{"formula": "MoSn₃S₇Te", "sg": "P3m1", "xc": "PET-MAD-S 1.6 (machine-learned potential)", "remark": "doubtful: it includes the strain energy of another functional's geometry", "formation energy per atom [eV/atom]": -0.4}
{"formula": "HfNbO₄", "sg": "I4̄m2", "xc": "RPA@r2SCAN", "formation energy per atom [eV/atom]": -3.1}
{"formula": "Cs3SO4Br", "sg": "P-43m", "xc": "r²SCAN", "formation energy per atom [eV/atom]": -1.9}
{"formula": "YMnSb2", "sg": "P4/nmm", "xc": "PBEsol", "formation energy per atom [eV/atom]": -0.6}
{"formula": "TiSnPt₂S₈", "sg": "P2/m", "xc": "rVV10", "formation energy per atom [eV/atom]": -0.7}
{"formula": "NiCu₆Ge", "sg": "P6̄m2", "xc": "SevenNet-l3i5 (machine-learned potential)", "formation energy per atom [eV/atom]": 0.0}
{"formula": "Mg4Hf4Cu3AgZn4", "sg": "P-43m", "xc": "PBEsol", "formation energy per atom [eV/atom]": -0.1}
{"formula": "MgCdS₂", "sg": "Pmc2₁", "xc": "r²SCAN", "formation energy per atom [eV/atom]": -1.2}
{"formula": "ZrO2", "sg": "Pbca", "xc": "TPSS", "remark": "doubtful: it includes the strain energy of another functional's geometry", "formation energy per atom [eV/atom]": -3.5, "experimental value": "ZrO2 (monoclinic, P21/c): formation enthalpy = -258.5 kcal/mol (298 K)"}
{"formula": "RuP₄", "sg": "C222₁", "xc": "r²SCAN", "formation energy per atom [eV/atom]": -0.5}
{"formula": "Co₂Te", "sg": "Cmcm", "xc": "r2SCAN+rVV10", "remark": "doubtful", "formation energy per atom [eV/atom]": 0.0}
{"formula": "Ta3C", "sg": "Cmcm", "xc": "PET-OMat-S (machine-learned potential)", "formation energy per atom [eV/atom]": -0.1}
{"formula": "C4H9PO4Se", "sg": "Pc", "xc": "MACE-MPA-0+D3(BJ) (machine-learned potential)", "formation energy per atom [eV/atom]": -0.6}
{"formula": "In7Sn5", "sg": "Pmm2", "xc": "PBEsol", "formation energy per atom [eV/atom]": 0.0}
{"formula": "Zn₅S₂Se₂Te", "sg": "C2/m", "xc": "r²SCAN", "formation energy per atom [eV/atom]": -0.5}
{"formula": "SrHg4Ge3", "sg": "P4/mmm", "xc": "r2SCAN+D3(BJ)", "formation energy per atom [eV/atom]": -0.1}
{"formula": "CuAgAl₂S₂Te₂", "sg": "P1", "case": "P1 order with 58% unlike pairs", "xc": "AM05", "remark": "doubtful: it includes the strain energy of another functional's geometry", "formation energy per atom [eV/atom]": -0.4}
{"formula": "LaCdIn₅", "sg": "P4/mmm", "xc": "PBEsol", "formation energy per atom [eV/atom]": -0.3}
{"formula": "Ti3ZrS8", "sg": "R-3m", "xc": "r2SCAN+D3(BJ)", "formation energy per atom [eV/atom]": -1.6}
{"formula": "MgCd2Sc6In3", "sg": "C2/m", "xc": "r2SCAN+SOC", "formation energy per atom [eV/atom]": -0.4}
{"formula": "FrKGaAgCl₆", "sg": "F4̄3m", "xc": "SCAN", "formation energy per atom [eV/atom]": -1.6}
{"formula": "SiGe₇", "sg": "P4̄m2", "xc": "PBEsol", "formation energy per atom [eV/atom]": 0.0}
{"formula": "TiWNiAl₅", "sg": "P2", "xc": "MS-PBEl", "remark": "doubtful: it includes the strain energy of another functional's geometry", "formation energy per atom [eV/atom]": -0.3}
{"formula": "U2NiAgSn2", "sg": "P-6m2", "xc": "r²SCAN", "formation energy per atom [eV/atom]": -0.2}